According to rev-vdW-DF2, orthorhombic Ca2BiTaO6 (calcium bismuth tantalum oxide) (#25) has a volume of 16 Å³ per atom.
At the PBE level, Pb4Sn3Te7 (C2/m) shows a lattice parameter a of 20.03 Å, a unit cell dimension b of 4.597 Å, a unit-cell parameter c of 11.27 Å, a D_calc of 7.176 g/cm3, an average nearest-neighbor distance of 3.230 Å and a lattice parameter β (conventional cell) of 112.0 °.